Calculated properties

the reactant complex of the gas-phase oxidative addition Pt(CH3)2 + HI → PtH(CH3)2I, singlet | PBE0-D3(BJ)//ωB97X-D3(BJ) (remark: not checked against measurements) | ΔH(298 K) relative to separated reactants: -53.6 kJ mol⁻¹
ligand-exchange intermediate for MoO2F2(g) + Al(CH3)2Cl(g) → MoO2ClF(g) + Al(CH3)2F(g), singlet spin state, old bonds retained alongside the new | PBE0-D3(BJ)//ωB97X-D3(BJ) (remark: not checked against measurements) | ΔH(298 K) relative to separated reactants: -94.8 kJ mol⁻¹